DFT results

Compound & Case & Functional & Remark & Cl 2p3/2 core-level binding energy (CLBE, from the surface's pre-adsorption vacuum level, aligned to one measured peak) [eV] \\
\hline
hydroxylated monoclinic HfO2(001), with 7.6 bridging OH per nm² & Cl atom (bonded to B, and to Hf of the surface) of intact adsorbed BCl3, coverage 0.95 per nm² & r2SCAN ΔSCF on r2SCAN+rVV10 geometries & its lab check passed, but had no case like this & 204.38 \\
bare Ge(100) p(2×2) surface with tilted dimers & Cl atom (bonded to Ta, and to Ge of the surface) of intact adsorbed TaCl5, 0.78 nm⁻² coverage & r2SCAN ΔSCF on r2SCAN+rVV10 geometries & its lab check passed, but had no case like this & 203.66 \\